Simulation summary

At the PBEsol ΔSCF on r2SCAN geometries level, a germanium–nitrogen defect pair (Ge(Al)–N(O)) in α-Al₂O₃ [R3̄c, No. 167] (charge 0, atom: Al with 1 N at 1.85 Å and 5 O at 1.87 to 2.00 Å, 1.9 Å from the defect) (remark: such values missed their lab check, which had only other elements) shows an Al 2p core-electron binding energy shift (ΔCEBE) relative to the pristine lattice of -0.56 eV.